Computed values

Ba₂LuSbO₆ (Fm3̄m, No. 225) was studied in r²SCAN, where its mean longitudinal optical phonon energy ħω_LO equals 57 meV.

Within r²SCAN, PtGeS (Pca2₁, No. 29) is found to have a mean longitudinal optical phonon energy ħω_LO of 30 meV, an ε∞ (polaron model input) of 15.82 and a static dielectric constant ε0 in the Fröhlich polaron model of 20.8.

Within r²SCAN, ZnCrO4 (Cmcm) is found to have a mean longitudinal optical phonon energy ħω_LO of 52 meV, an ε∞ (polaron model input) of 4.43 and a static dielectric constant ε0 in the Fröhlich polaron model of 10.1.

KGeBr₃ (R3c, No. 161) was studied in r2SCAN+rVV10, where its mean longitudinal optical phonon energy ħω_LO equals 21 meV and its static dielectric constant ε0 in the Fröhlich polaron model equals 11.3.

defect chalcopyrite HgAl2Se4 (I-4) was studied in r2SCAN+rVV10, where its mean longitudinal optical phonon energy ħω_LO equals 22 meV and its static dielectric constant ε0 in the Fröhlich polaron model equals 10.7.